{"compound": "amorphous InGaZnO4 (cooled at 270 K/ps)", "system": "O atom (bonded to 3 In and 1 Ga at 1.87 to 2.53 Å), defect-free, quenched sample 2", "method": "LAK on r2SCAN geometries", "remark": "such values missed their lab check; a learned potential made the glass", "quadrupole coupling C_Q of ¹⁷O [MHz]": 2.86}